{"formula": "RbC2N2Br", "sg": "C2/m", "case": "-2.25% biaxial strain in the (001) plane", "xc": "EV93", "mean electronic relative permittivity": 2.252, "long-wavelength refractive index (mean over directions)": 1.501}